1. a free-standing (110) film of 8 cation layers cut from monoclinic (P21/c) HfO2, with 1 H2O taken up on each face per 38 Å² cell: one-shot HSE06 on r2SCAN+rVV10 orbitals and geometries (remark: not checked against measurements; sensitive to the arrangement of H; the k-mesh can miss a band edge) mean ionization potential (IP) of the top and bottom surfaces 7.59 eV, depth of the conduction band minimum below the vacuum level, averaged over both faces 1.76 eV, computed band-gap energy (counting any surface states) 5.83 eV
2. freestanding (110)-oriented monoclinic ZrO₂ (P21/c) thin film with a thickness of 8 cation layers, F substituted for O at 2 F per O, 2 O replaced per 39 Å² on each face: one-shot HSE06 on r2SCAN+rVV10 orbitals and geometries (remark: not checked against measurements; the k-mesh can miss a band edge) mean ionization potential (IP) of the top and bottom surfaces 10.43 eV, depth of the conduction band minimum below the vacuum level, averaged over both faces 4.89 eV, computed band-gap energy (counting any surface states) 5.55 eV
3. freestanding (101)-oriented Hf₀.₅Zr₀.₅O₂ thin film 12 cation layers thick, cut from the ferroelectric orthorhombic Pca2_1 phase, 3 H₂O adsorbed per side and 1 H⁺ moved to the negative side from the positive side for every 37 Å², alternately stacked Hf and Zr planes, polar direction parallel to c: r2SCAN+rVV10 (remark: the same calculation in HSE06 missed its lab check; some molecules are loosely bound and turn easily; sensitive to the arrangement of H; the k-mesh can miss a band edge) bulk-referenced ionization potential of the positively polarized surface 5.62 eV, IE from the bulk valence band edge (P⁻ face) 5.79 eV
4. free-standing wz-GaN(101̄0) (bulk space group P6_3mc, thickness of 3 cation layers), uncovered surfaces: HSE06 on r2SCAN+rVV10 geometries (remark: not checked against measurements; the k-mesh can miss a band edge) mean ionization potential (IP) of the top and bottom surfaces 6.30 eV, depth of the conduction band minimum below the vacuum level, averaged over both faces 3.53 eV, computed band-gap energy (counting any surface states) 2.77 eV
5. unsupported monoclinic θ-Al₂O₃(001) film (C2/m, 6 cation layers), indexed with a = 11.8 Å, b = 2.9 Å, c = 5.6 Å, (2×1) slab, each surface with 2 adsorbed H₂O per 34 Å²: r2SCAN+rVV10 (remark: not checked against measurements; sensitive to the arrangement of H; the k-mesh can miss a band edge) mean ionization potential (IP) of the top and bottom surfaces 7.00 eV, depth of the conduction band minimum below the vacuum level, averaged over both faces 1.32 eV, computed band-gap energy (counting any surface states) 5.67 eV
6. a free-standing (001) film of 13 cation layers cut from rutile (P42/mnm) GeO2, bare: r2SCAN+rVV10 (remark: the same calculation in HSE06 missed its lab check; the k-mesh can miss a band edge) bulk-referenced ionization potential (average of the two surfaces) 7.12 eV
7. free-standing TiO₂(101) thin film (rutile, P42/mnm, 6 cation layers), 2×1 in-plane cell, uptake of 3 H₂O per face per 50 Å²: r2SCAN+rVV10 (remark: the same calculation in HSE06 missed its lab check; sensitive to the arrangement of H; the k-mesh can miss a band edge) E_vac − E_VBM(bulk) on the side with the higher vacuum level 6.25 eV, ionisation energy I from bulk Ev at the face with lower E_vac 6.17 eV
8. free-standing SnO₂(100) thin film (rutile, P42/mnm, 4 cation layers), uncovered surfaces: HSE06 on r2SCAN+rVV10 geometries (remark: this method missed its lab check; the k-mesh can miss a band edge) bulk-referenced ionization potential (average of the two surfaces) 9.23 eV
9. t-ZrO₂ (101) slab in vacuum (P42/nmc, 6 cation layers), indexed to lattice parameters 3.6, 3.6 and 5.2 Å, clean slab, each 45 Å² surface cell containing 1 O vacancy and 2 Gd on outermost-layer Zr sites: one-shot HSE06 on r2SCAN+rVV10 orbitals and geometries (remark: not checked against measurements; the k-mesh can miss a band edge; 4f levels left out) ionization energy (IE) on the side nearer the dopant atoms 7.61 eV, far-side ionization potential (IP) 7.74 eV, χ (dopant-side surface) 2.27 eV, electron affinity of the far surface 2.40 eV, computed band-gap energy (counting any surface states) 5.33 eV